Computed values

Crystal	Symmetry	Case	Method	E_vac − E_CBM [eV]	lab value
MgAl2H8	-	two-dimensional crystal	GGA-PBE	3.19	-
BaLiTeF	P4/nmm	(100) surface, 6.7 Å film	rSCAN	2.07	-
GeSc2S4 (100) surface	I-4m2	7.8-Å-thick slab	r²SCAN	3.91	-
vacancy-ordered double perovskite Rb2SnCl6 (111) surface	-	17.5-Å-thick slab	r²SCAN	4.02	-
TlGaPAs (11-20) surface	R3m	4.1-Å-thick slab	DFT-LDA	4.11	-
ordered Mg0.25Zn0.75O (010) surface	Amm2	7.9-Å-thick slab	GGA-PBE	5.78	-
SiO2	-	(110) slab, t ≈ 12 Å, outermost O atoms replaced with Se	PBE+D3(BJ)	3.89	-
HfSiO4 (010) surface	Cmmm	13.0-Å-thick slab	HSE06@PBE	5.04	-
Sb2OS2	C2/m	two-dimensional crystal, 2-layer slab	HSE06@PBE	3.38	-
ordered Cs0.5Rb0.5AuSe	-	(010) slab, ~11 Å thick, indexed on the ordered crystal's axes, outermost Rb replaced by K	HSE06@PBE	2.34	-
ordered ZnSe0.5Te0.5 (100) surface	Pmn21	6.2-Å-thick slab	GGA-PBEsol	3.50	-
tetragonal ZrO2 (100) surface	-	5.4-Å-thick slab	GGA-PBE	2.09	ZrO2 (phase not stated): electron affinity 2.4 eV